First-principles data

When trigonal Hg3Cd2MgSe6 (P3m1) (+3% axial strain along [1-100] at fixed cross-section) is calculated with PET-OMat-S (machine-learned potential), the strain energy per atom is 5.538 meV/atom and the uniaxial stress (tension positive) is 1.939 GPa.
We ran DFT (PBE) on orthorhombic GeHf2O6 (C222) ((100) biaxial strain, ε = +2%) and found that its strain energy per atom is 4.409 meV/atom and its avg. in-plane stress (+ = tension) is 1.647 GPa.
When beta-tin-type InSb (I-4m2) ((001) biaxial strain, ε = +1%) is calculated with PET-OMAD-S (machine-learned potential), the strain energy per atom is 1.637 meV/atom and the avg. in-plane stress (+ = tension) is 0.958 GPa.
When matlockite-type SrFCl ((001) biaxial strain, ε = +1.2%) is calculated with DFT (PBEsol), the strain energy per atom is 1.076 meV/atom and the avg. in-plane stress (+ = tension) is 0.860 GPa.
When C11b MoGe2 ((001) biaxial strain, ε = +0.5%) is calculated with CHGNet 0.3.0 (machine-learned potential), the strain energy per atom is 0.370 meV/atom and the avg. in-plane stress (+ = tension) is 0.841 GPa.
When θ-Al2O3 (C2/m) (+0.8% uniaxial strain along [010]) is calculated with PET-OMat-S (machine-learned potential), the strain energy per atom is 0.645 meV/atom and the uniaxial stress (tension positive) is 2.690 GPa.
We ran PET-OMat-S (machine-learned potential) on trigonal Co7Ge2Si2 (P3m1) ((10-10) biaxial strain, ε = +2%) and found that its strain energy per atom is 6.639 meV/atom and its avg. in-plane stress (+ = tension) is 4.390 GPa.
We ran DFT (PBEsol) on monoclinic Sc2GeSiO7 (Cm) ((001) biaxial strain, ε = -1.6%) and found that its strain energy per atom is 3.519 meV/atom and its avg. in-plane stress (+ = tension) is -3.010 GPa.
We ran MACE-MPA-0 (machine-learned potential) on monoclinic Ge2Sb2SeTe4 (Cm) ((001) biaxial strain, ε = -0.8%) and found that its strain energy per atom is 0.838 meV/atom and its avg. in-plane stress (+ = tension) is -0.541 GPa.
When nitratine (NaNO3) (R-3c) ((0001) biaxial strain, ε = +1.2%) is calculated with PBE+D3, the strain energy per atom is 0.621 meV/atom and the avg. in-plane stress (+ = tension) is 0.713 GPa.
When InGa2Al2As5 (I-4m2) (+3% biaxial strain in the (001) plane) is calculated with SevenNet-l3i5 (machine-learned potential), the strain energy per atom is 11.56 meV/atom and the avg. in-plane stress (+ = tension) is 2.440 GPa.
When monoclinic ScLuSi2O7 (C2) ((001) biaxial strain, ε = +3%) is calculated with DFT (PBEsol), the strain energy per atom is 14.42 meV/atom and the avg. in-plane stress (+ = tension) is 6.521 GPa.
We ran rev-vdW-DF2 on h-BN (P6_3/mmc) (+2.25% [1-100]/[11-20] shear strain) and found that its strain energy per atom is 4.827 meV/atom and its shear stress is 7.695 GPa.
We ran DFT-LDA on orthorhombic ordered Sn0.5Ge0.25Si0.25 (Pmm2) ((001) biaxial strain, ε = -2%) and found that its strain energy per atom is 6.769 meV/atom and its avg. in-plane stress (+ = tension) is -2.041 GPa.
When InAlSb2 (P-4m2) (+2% biaxial strain in the (110) plane) is calculated with DFT (PBEsol), the strain energy per atom is 5.193 meV/atom and the avg. in-plane stress (+ = tension) is 1.286 GPa.
We ran DFT (PBEsol) on a sheet of Bi2Te2Se (isotropic in-plane strain of +0.8%) and found that its strain energy per atom is 0.909 meV/atom and its average in-plane stress (tensile positive) is 0.601 N/m.